Fe6GaSi in P-6m2 was studied in PBEsol, where its volume equals 11.2 Å³ per atom. Within r2SCAN, Ir2PtNiSi4 in Amm2 is found to have a volume of 13.3 Å³ per atom.